First-principles data

## Zn3HgS3Se in R3m, #160
HISS results
theoretical band gap: 2.2 eV

## TaGaOCl4, sheet
r²SCAN+SOC results
E_vac − E_CBM: 5.0 eV